DFT results

r²SCAN+rVV10 gives Ti4WO11 [P21/m] an elastic shear modulus of 63 GPa and a modulus of elasticity of 162 GPa.
r2SCAN meta-GGA predicts that Zr<sub>32</sub>N<sub>43</sub> [#2] has an elastic shear modulus of 104 GPa and a modulus of elasticity of 262 GPa.
r2SCAN meta-GGA gives GaPd<sub>4</sub>Ni<sub>2</sub>Si<sub>5</sub> [#26] an elastic shear modulus of 65 GPa and a modulus of elasticity of 172 GPa.
r2SCAN meta-GGA predicts that CuLi<sub>3</sub>O<sub>2</sub> [#72] has an elastic shear modulus of 55 GPa and a modulus of elasticity of 137 GPa.
r2SCAN meta-GGA predicts that Al<sub>2</sub>PdO<sub>4</sub>H [#194] has an elastic shear modulus of 95 GPa and a modulus of elasticity of 248 GPa.
r2SCAN meta-GGA gives Ti<sub>4</sub>C<sub>3</sub>N [#221] an elastic shear modulus of 210 GPa and a modulus of elasticity of 503 GPa.
r²SCAN+rVV10 gives Al<sub>2</sub>ZnGeAs<sub>4</sub> [#121] an elastic shear modulus of 44 GPa and a modulus of elasticity of 110 GPa.
r2SCAN meta-GGA predicts that Ga<sub>2</sub>Ag<sub>3</sub>Te<sub>5</sub> [#5] has an elastic shear modulus of 12 GPa and a modulus of elasticity of 34 GPa.